First-principles data

| compound | symmetry | case | functional | remark | result |
|---|---|---|---|---|---|
| interstitial oxygen in amorphous indium gallium zinc oxide (In:Ga:Zn = 1:3:2) | - | at a site where it rests at charge 0 as a peroxide ion, with O bonded to Ga at 1.87 Å, Zn at 2.13 Å, In at 2.46 Å, and O bonded to In at 2.18 Å, In at 2.26 Å, Fermi level at the conduction band minimum, against ½O2 | HSE06 | a learned potential made the glass; not checked against measurements, and a related check on crystals missed; one site in one model | charged-state formation energy (q = 0) 0.77 eV; charged-state formation energy (q = -2) -1.61 eV |
| bare Co(0001) surface | - | reacted SiHMe3 (split into C3H9Si (on Co) and H (on Co)), at a coverage of 1.19/nm² | r²SCAN on r²SCAN+rVV10 geometries | other products may be lower | work function (WF) of the surface with the adsorbed species 4.58 eV |
| beta-Si3N4 | - | oxygen substitutional on nitrogen adjacent to a phosphorus substitutional on silicon, charge -1, spin 1/2, on the N site with 3 Si at a mean 1.73 Å, about C1 symmetry, nucleus: N with 2 Si at 1.73 to 1.74 Å and 1 P at 1.76 Å, 1.76 Å from the atom with the most spin | r²SCAN on HSE06 geometries | this charge is never the stable one; in a test radical the isotropic part was over 25% off the all-electron value | ¹⁴N isotropic hyperfine coupling constant 3.28 MHz; ¹⁴N anisotropic hyperfine constant b (A∥ = a + 2b) 2.63 MHz |
| aqueous-phase silicon–nitrogen bond scission by HF in silicon oxynitride modeled as the Si(NHSiH3)(OSiH3)(OH)-NHSiH3 cluster | - | 3 added explicit waters, c(etchant) = 1 mol/L, along the associative path | PBE0-D3(BJ)/SMD//B3LYP-D4 | this method missed its lab check | ΔG(separated reactants → reactant complex) at 25 °C 30.9 kJ mol⁻¹; free energy of the Si–F bond-forming transition state TS1 relative to the isolated reactants at 25 °C 54.0 kJ mol⁻¹; ΔG for forming the first intermediate, an adduct, from the separate reactants at 25 °C 0.8 kJ mol⁻¹; second-intermediate free energy referenced to the free reactants (adduct, 25 °C) -0.1 kJ mol⁻¹; Gibbs free energy of TS2 (Si–N bond cleavage) relative to the separated reactants at 25 °C 11.1 kJ mol⁻¹; relative Gibbs energy of the post-reaction complex (25 °C, separated reactants as zero) -18.2 kJ mol⁻¹ |
| H-passivated Si(001)-(2×1) with one C atom immediately below the reaction site | - | reaction Si2H6(g) + H* → SiH3* + SiH4(g) (exchange with a surface group; the molecule's Si atom gives one of its own H atoms to the leaving group, and takes the surface's) at a surface Si atom, in-plane supercell area 2.36 nm² | transition-state theory on HSE06-D3(BJ)//r²SCAN+rVV10 | not checked against measurements | decadic logarithm of the rate per available site in 1/s, from the gas phase over the barrier, at 1 Torr and 400 °C -8.6; decadic logarithm of the rate per available site in 1/s, from the gas phase over the barrier, at 1 Torr and 600 °C -6.0; decadic logarithm of the rate per available site in 1/s, from the gas phase over the barrier, at 1 Torr and 800 °C -4.3; decadic logarithm of the rate per available site in 1/s, from the gas phase over the barrier, at 1 Torr and 1000 °C -3.1; log10[k(400 °C)/s⁻¹], starting from the adsorbed state -1.6; log10[k(600 °C)/s⁻¹], starting from the adsorbed state 1.6 |
| hydroxylated α-Al2O3(0001), with 15.3 bridging OH per nm² | - | reaction O-H* + Ti(OiPr)4 → O-Ti(OiPr)3* + iPrOH (first ligand exchange), 1.37 nm² cell | transition-state theory on r²SCAN+rVV10 | this method missed its lab check on barriers | log10[k(100 °C)/s⁻¹], starting from the adsorbed state 2.1; log10[k(200 °C)/s⁻¹], starting from the adsorbed state 4.3; log10[k(300 °C)/s⁻¹], starting from the adsorbed state 5.8; log10[k(400 °C)/s⁻¹], starting from the adsorbed state 6.8 |
| excess Zr atom in non-crystalline Ru50Ta50 | - | largest interstitial voids as initial sites, relaxed, arithmetic mean over sites | PBEsol on r²SCAN geometries | the same calculation in r2SCAN missed its lab check; a learned potential made the glass; some hops end in hardly any well; single hops understate the barrier to diffusion | single-hop diffusion barrier, easiest hop 1.79 eV |
| quartz (SiO2) | P3_221 | sodium interstitial, lowest-energy state along the hop path | HSE06 | not checked against measurements | lowest principal value of the force dipole tensor at defect charge q = +1, Fermi level at the top of the valence band (positive when it dilates the crystal) 0.2 eV; elastic dipole tensor, middle principal component, q = +1, EF at VBM, positive if the defect expands the lattice 1.1 eV; largest principal value of the elastic dipole tensor in charge state +1 with the Fermi level at the VBM (positive for lattice expansion) 6.1 eV |
| unsupported 6-cation-layer ZrO2 (100) slab cleaved from the antipolar Pbca phase | - | 2 adsorbed HF per face per 27 Å² surface unit cell, indices based on a 10.1 × 5.3 × 5.1 Å unit cell | r²SCAN+rVV10 | not checked against measurements | surface energy per unit area (mean of both faces, relative to the crystal and free HF at 0 K) -0.82 J/m2; relative energy (references: bulk monoclinic P21/c and free HF, 0 K) -207.7 meV per cation; E(parent bulk) − E(monoclinic P21/c bulk) 21.0 meV per cation; ΔE_ads per HF vs. the bare slab (exothermic if negative) -2.455 eV |
| m-HfO2 | - | tantalum interstitial, total magnetic moment 0 μB for q = +5 and 1 μB for q = +4 | HISS | the same atoms are lower as another defect; an unsure charge correction; such barriers missed their lab check, and real ones can be far lower | classical thermal barrier for electron capture from the 1D configuration-coordinate model, starting charge state +5 2.14 eV; electron capture barrier from Marcus theory (initial charge state +5) 2.05 eV |
| gas-phase dissociation TaCl4(OEt) → TaCl4 + OEt | - | - | r²SCAN-D4//ωB97X-D3(BJ) | not checked against measurements; a structure keeps a stray imaginary mode | bond dissociation energy D_0 4.03 eV |
| a free-standing (112) film of 10 cation layers cut from anatase (I41/amd) TiO2 | - | bare | one-shot HSE06 on r²SCAN+rVV10 orbitals and geometries | not checked against measurements | surface energy per unit area (mean of both faces) 0.86 J/m2 |
| dissociation of Al(Me-amd)(C2H5)* into Al(Me-amd)* and C2H5* on Al/Sc-terminated Al3Sc(111) | - | Me-amd: N,N'-dimethylacetamidinate | harmonic transition-state theory on RPBE//rev-vdW-DF2 | - | lg(k_fwd/s⁻¹) at 200 °C 2.5; lg(k_fwd/s⁻¹) at 300 °C 4.3; lg(k_fwd/s⁻¹) at 400 °C 5.6; 300 °C reverse rate constant per site at unit coverages, log10(k/s⁻¹) 8.6 |
| CO + Cl⁺ + 2e⁻ channel in the electron ionization of gas-phase ClCO | - | - | B2GP-PLYP-D3(BJ)//ωB97X-D3(BJ) | not checked against measurements | thermochemical threshold Eth(0 K) 13.20 eV |
| a 4-atom Al cluster on monolayer MoS2 | - | lowest form found, unreacted with the surface | HSE06+D3(BJ)//r²SCAN+rVV10 | the same calculation in r2SCAN+rVV10 missed its lab check | cluster binding energy per atom with respect to atoms in vacuum (> 0 if bound) 2.22 eV; fragmentation energy into adsorbed clusters of 2 and 2 atoms 1.81 eV |
| elementary step CF2O* + * → CFO* + F* on Ir(111) | - | - | RPBE//rev-vdW-DF2 | the reactant is unbound in this method, so this means little | intrinsic activation energy of the surface step, from the adsorbed reactant 0.04 eV |
| otherwise bare Si(001)-(2×1) | - | reaction I* + H* → HI(g) (recombinative desorption) at neighbouring atoms of two dimers in one row (Si-I and Si-H), in-plane supercell area 2.36 nm² | rev-vdW-DF2//r²SCAN+rVV10 | not checked against measurements; a bare dimer is flat rather than buckled in some state; the reference surface relaxed to a lower form | reaction energy with products at infinite separation 2.44 eV |
| N on S's site in free-standing monolayer 1T-PtS2 | - | - | r²SCAN+rVV10 | not checked against measurements | neutral formation energy with elemental references N2 gas and α-sulfur 3.00 eV |
| formation of cyclo[C(CH2CH3)CH2CH2CH2CH2CH2]* and H* from cyclo[CH(CH2CH3)CH2CH2CH2CH2CH2]* on the Mo(110) facet | - | - | rev-vdW-DF2 | - | C-H separation at the saddle point for the dissociating bond 1.58 Å; TS imaginary mode frequency with a frozen slab (absolute value) 1029 cm^-1; net atomic Bader charges summed over the adsorbate in the transition state -0.43 e; ZPE(TS) − ZPE(reactant state) -0.19 eV |
| the gas-phase dissociation CoOF2⁺ → CoF2⁺ + O | - | - | ωB97M-V//ωB97X-D3(BJ) | not checked against measurements; unsure, as CCSD(T) disagrees; spin-contaminated; lacks the spin-orbit correction | fragmentation energy at 0 K 0.93 eV |
| Cr + Cs system (two neutral atoms in free space) | - | lowest unrestricted SCF solution located | scalar-relativistic Hartree-Fock | unlike r2SCAN's | excess of α over β electrons at an interatomic distance of 1.3 Å 5; excess of α over β electrons at an interatomic distance of 1.4 Å 5; excess of α over β electrons at an interatomic distance of 1.5 Å 5; excess of α over β electrons at an interatomic distance of 1.6 Å 5 |
| a-In–Ga–Zn–O with cation ratio In:Ga:Zn = 1:4:1 | - | O atom (bonded to 1 In and 3 Ga; to 1 In and 2 Ga without the defect; 2.43 Å from the defect) at an O vacancy holding one H (charge +1; as H on metal; the missing O was bonded to 3 Ga; nearest metals Ga at 1.8 Å, Ga at 2.0 Å, Ga at 2.2 Å, Ga at 3.1 Å and Zn at 3.1 Å) | HSE06 on r²SCAN geometries | such values missed their lab check; a learned potential made the glass | electric quadrupole coupling constant C_Q of the O-17 nucleus 2.92 MHz |
| bixbyite In2O3 | - | carbon substitutional on oxygen adjacent to a vacancy on the oxygen sublattice, charge +1, spin 1/2, about C1 symmetry, nucleus: In with 5 O at 2.12 to 2.23 Å and 1 C at 2.45 Å, 2.45 Å from the atom with the most spin | r²SCAN on HSE06 geometries | this charge is never the stable one | indium-115 quadrupole coupling constant eQV_zz/h 80.5 MHz; N↑ − N↓ in the atom's Voronoi cell 0.052 electrons |
| Ge (Fd-3m) with Tl on 3.12% of the Ge sites (1.4×10²¹ cm⁻³) | - | periodic array of neutral dopants, at the undoped r2SCAN lattice, no spin-orbit coupling, conduction band edge taken at L | TASK on r²SCAN geometries | the same calculation in HSE06 missed its lab check; the band edge that is followed isn't the host's outermost in this method | calculated Δ(EC − EV) of the pristine host with the same density p of jellium-compensated holes 0.017 eV |